First-principles data

the C11b MoSi2(110) / C11b WSi2(110) junction (stack given from the bottom up, maximum strain 0.2%, parallel close-packed rows) was studied in RPBE (remark: the same calculation in r2SCAN missed its lab check; an idealized interface), where its work of adhesion (between the lower MoSi2 and the upper WSi2) equals 4.12 J/m².

the hcp-Ru(0001)/B1-ZrN(001)/hcp-Ru(0001) trilayer with a spacer 4 atomic planes thick (bottom-up layer order, 5:3:5 surface meshes in the common cell, largest strain 1.4%, in-plane misorientation of close-packed rows 14° between layers 1 and 2 and 14° between layers 2 and 3) was studied in r²SCAN (remark: this method missed its lab check; an idealized interface), where its work of adhesion (between the ZrN and the upper Ru) equals 2.40 J/m².

Within PBEsol, N-terminated rock-salt TiN(111), 7 atomic planes thick, sandwiched between MnP-type NiSi(010) (bottom-up layer order, 4:15:4 surface meshes in the common cell, largest strain 3.7%, in-plane misorientation of close-packed rows 5° between layers 1 and 2 and 5° between layers 2 and 3) (remark: the same calculation in r2SCAN missed its lab check; an idealized interface) is found to have a work of adhesion (between the TiN and the upper NiSi) of 2.99 J/m².

the fcc Ir(111) / 1 atomic plane of bcc Mo(110) / fcc Ir(111) junction (bottom-to-top order, 15:14:15 commensurate interface supercell (surface cells per layer), max. strain 1.4%, layer-to-layer twist of close-packed rows 11°, then 11°, top electrode twinned with respect to the bottom one) was studied in RPBE (remark: the same calculation in r2SCAN missed its lab check; an idealized interface; a layer is distorted or partly rebuilt), where its work of adhesion (between the Mo and the upper Ir) equals 5.63 J/m².

Within r²SCAN, the bcc Mo(110) / C2/m CuAl(010) junction (layers listed bottom to top, 19:2 commensurate supercell, up to 0.6% strain, close-packed directions misaligned by 2° between successive crystals) (remark: this method missed its lab check; an idealized interface) is found to have a work of adhesion (between the lower Mo and the upper CuAl) of 3.58 J/m².

the junction between the tantalum-terminated (111) face of rock-salt TaN and the (111) face of face-centered cubic aluminum (layers listed bottom to top, 13:16 commensurate supercell, up to 0.4% strain, close-packed directions misaligned by 14° between successive crystals) was studied in r²SCAN (remark: this method missed its lab check; an idealized interface), where its work of adhesion (between the lower TaN and the upper Al) equals 3.58 J/m².

Within r²SCAN, the Ta(110)–Cu(111) contact (bcc Ta, fcc Cu) (most stable of 3 small samples, stacked bottom to top, 10:14 surface unit cells, max. strain 1.6%, 9° twist between close-packed directions, the two interfacial planes randomly intermixed (~25% of atoms exchanged)) (remark: this method missed its lab check; the mixing is imposed, and needn't be stable) is found to have a work of adhesion (between the lower Ta and the upper Cu, including the energy of unmixing) of 2.99 J/m².

the coincidence interface of Cu(111) with Ta-terminated trigonal Ta2N(0001) (domain-matched at 13:9 surface unit cells, 13.9° twist, Ta2N carrying strains of -1.2% and -1.2%) was studied in RPBE (remark: the same calculation in r2SCAN missed its lab check; an idealized interface), where its work of adhesion equals 3.21 J/m².

Within r²SCAN, the bcc Mo(110) / CrB-type HfAl(001) junction (bottom → top, 12:5 surface cells, ε_max = 2.6%, close-packed rows ∥) (remark: this method missed its lab check; an idealized interface; it has moments that may be an artifact) is found to have a work of adhesion (between the lower Mo and the upper HfAl) of 3.86 J/m².

Within RPBE, fcc rhodium(001) / fcc iridium(001) (stack given from the bottom up, maximum strain 0.6%, parallel close-packed rows) (remark: the same calculation in r2SCAN missed its lab check; an idealized interface) is found to have a work of adhesion (between the lower Rh and the upper Ir) of 4.88 J/m².

Within r²SCAN, the fcc Cu(111) / Sc-terminated CrB-type ScSi(010) junction (layers listed bottom to top, 16:6 commensurate supercell, up to 0.9% strain, close-packed directions misaligned by 5° between successive crystals) (remark: this method missed its lab check; an idealized interface) is found to have a work of adhesion (between the lower Cu and the upper ScSi) of 1.97 J/m².

the fcc Ir(111) / 4 atomic planes of rock-salt HfN(001) / fcc Ir(111) junction (listed from the bottom up, matched at 5:3:5 surface cells, strained by up to 2.7%, each crystal's close-packed rows turned from the last one's by 14° then 14°, the two leads aligned) was studied in r²SCAN (remark: this method missed its lab check; an idealized interface), where its work of adhesion (between the HfN and the upper Ir) equals 3.58 J/m².

the CsCl-type RhAl(110) / 7 atomic planes of N-terminated rock-salt TiN(111) / CsCl-type RhAl(110) junction (listed from the bottom up, matched at 6:10:6 surface cells, strained by up to 1.7%, each crystal's close-packed rows turned from the last one's by 19° then 19°) was studied in r²SCAN (remark: this method missed its lab check; an idealized interface), where its work of adhesion (between the TiN and the upper RhAl) equals 2.10 J/m².

the coincidence interface of Ir(111) with Si-terminated 3C-SiC(111) (domain-matched at 4:3 surface unit cells, 30° twist, SiC carrying strains of 1.9% and 1.9%) was studied in RPBE (remark: the same calculation in r2SCAN missed its lab check; an idealized interface), where its work of adhesion equals 3.81 J/m².

the bcc-Mo(110)/B1-TiN(001)/bcc-Mo(110) trilayer with 2 atomic layers of TiN (bottom-up layer order, 7:5:7 surface meshes in the common cell, largest strain 2.6%, in-plane misorientation of close-packed rows 9° between layers 1 and 2 and 9° between layers 2 and 3) was studied in PBEsol (remark: the same calculation in r2SCAN missed its lab check; an idealized interface), where its work of adhesion (between the TiN and the upper Mo) equals 2.96 J/m².

the CsCl-type RuAl(110) / 4 atomic planes of rock-salt TiN(001) / CsCl-type RuAl(110) junction (bottom-up layer order, 7:10:7 surface meshes in the common cell, largest strain 0.9%, in-plane misorientation of close-packed rows 9° between layers 1 and 2 and 9° between layers 2 and 3) was studied in PBEsol (remark: the same calculation in r2SCAN missed its lab check; an idealized interface; a lower structure may exist), where its work of adhesion (between the TiN and the upper RuAl) equals 2.25 J/m².

Within PBEsol, the fcc Cu(111) / Mo-terminated W5Si3-type Mo5Si3(110) junction (listed from the bottom up, matched at 12:2 surface cells, strained by up to 1.9%, close-packed rows parallel) (remark: the same calculation in r2SCAN missed its lab check; an idealized interface) is found to have a work of adhesion (between the lower Cu and the upper Mo5Si3) of 3.65 J/m².

Within RPBE, the fcc Rh(111) / D022 Al3Ti(112) junction (layers listed bottom to top, 13:3 commensurate supercell, up to 2.2% strain, close-packed directions misaligned by 21° between successive crystals) (remark: the same calculation in r2SCAN missed its lab check; an idealized interface) is found to have a work of adhesion (between the lower Rh and the upper Al3Ti) of 3.66 J/m².

the coincidence interface of Cu(111) with N-terminated TiN(111) (domain-matched at 4:3 surface unit cells, 30° twist, TiN carrying strains of -2.4% and -2.4%) was studied in RPBE (remark: the same calculation in r2SCAN missed its lab check; an idealized interface), where its work of adhesion equals 1.06 J/m².

the bcc W(110) / Rh2Si-terminated MnP-type RhSi(101) junction (layers listed bottom to top, 11:3 commensurate supercell, up to 2.2% strain, close-packed directions misaligned by 4° between successive crystals) was studied in RPBE (remark: the same calculation in r2SCAN missed its lab check; an idealized interface), where its work of adhesion (between the lower W and the upper RhSi) equals 3.28 J/m².

Within PBEsol, the fcc Ir(111) / 7 atomic planes of N-terminated WC-type TaN(0001) / fcc Ir(111) junction (listed from the bottom up, matched at 16:13:16 surface cells, strained by up to 1.8%, each crystal's close-packed rows turned from the last one's by 14° then 14°, the two leads twinned) (remark: the same calculation in r2SCAN missed its lab check; an idealized interface) is found to have a work of adhesion (between the TaN and the upper Ir) of 2.42 J/m².

the bcc Mo(110) / Hf-terminated CuAl2-type Hf2Si(110) junction (bottom → top, 10:3 surface cells, ε_max = 1%, close-packed rows ∥) was studied in RPBE (remark: the same calculation in r2SCAN missed its lab check; an idealized interface; a lower structure may exist), where its work of adhesion (between the lower Mo and the upper Hf2Si) equals 3.77 J/m².

Within PBEsol, the fcc Cu(111) / L12 Al3Lu(111) junction (listed from the bottom up, matched at 16:3 surface cells, strained by up to 0.4%, each crystal's close-packed rows turned from the last one's by 30°) (remark: the same calculation in r2SCAN missed its lab check; an idealized interface) is found to have a work of adhesion (between the lower Cu and the upper Al3Lu) of 2.74 J/m².

the D513 Ni2Al3(11-20) / 7 atomic planes of N-terminated rock-salt TiN(111) / D513 Ni2Al3(11-20) junction (bottom-up layer order, 3:14:3 surface meshes in the common cell, largest strain 4.1%, in-plane misorientation of close-packed rows 17° between layers 1 and 2 and 17° between layers 2 and 3) was studied in PBEsol (remark: the same calculation in r2SCAN missed its lab check; an idealized interface; a lower structure may exist), where its work of adhesion (between the TiN and the upper Ni2Al3) equals 3.94 J/m².